Simulation summary

At the the RPA on the spins' coupling (on r²SCAN+U's orbitals) level, scandium molybdenum oxide (ScMoO4) [Pbcn, #60] (remark: too small to rank the orders) shows an E_AFM − E_FM (RPA) of -1 meV per magnetic atom.
At the the RPA on the spins' coupling (on r²SCAN+U's orbitals) level, Ca2Tc3O8 [C2/m] shows an E_AFM − E_FM (RPA) of -68 meV per magnetic atom.
At the the RPA on the spins' coupling (on r²SCAN+U's orbitals) level, Fe3O2F5 [P21/c, #14] shows an E_AFM − E_FM (RPA) of -168 meV per magnetic atom.
At the the RPA on the spins' coupling (on r²SCAN+U's orbitals) level, ilmenite-type MnGeO3 [R-3] shows an E_AFM − E_FM (RPA) of -38 meV per magnetic atom.
According to the RPA on the spins' coupling (on r²SCAN+U's orbitals), Ni3Mo5Cl24 [P-31m] (u: 6.0) has an E_AFM − E_FM (RPA) of -70 meV per magnetic atom.
At the the RPA on the spins' coupling (on r²SCAN+U's orbitals) level, NiFe3O5F [C2, #5] shows an E_AFM − E_FM (RPA) of -196 meV per magnetic atom.
At the the RPA on the spins' coupling (on r²SCAN+U's orbitals) level, strontium yttrium iron oxide (Sr2YFe3O8) [P4/mmm, #123] shows an E_AFM − E_FM (RPA) of -252 meV per magnetic atom.
At the the RPA on the spins' coupling (on r²SCAN+U's orbitals) level, Sm2CuO4 [Cmce] shows an E_AFM − E_FM (RPA) of -215 meV per magnetic atom and a single-anion-mediated magnetic coupling from the RPA of -53.7 meV.